DFT results

reaction Co(CH3CH(CH3)NCHCHNC(CH3)CH3)(iPr-dad)* → Co(iPr-dad)* + CH3CH(CH3)NCHCHNC(CH3)CH3* on Al/Co-terminated CoAl(110), iPr-dad: 1,4-diisopropyl-1,4-diazabutadiene by rev-vdW-DF2 (remark: the barrier may be far too high, as the path may not begin at the reactant's lowest pose) -> r(Co···N) of the scissile bond in the transition structure 2.74 angstrom, magnitude of the imaginary vibrational wavenumber at the saddle point, slab kept rigid 19 cm^-1, net Bader charge of the adsorbate at the transition state -2.28 e, zero-point vibrational energy correction to the forward reaction barrier -0.04 eV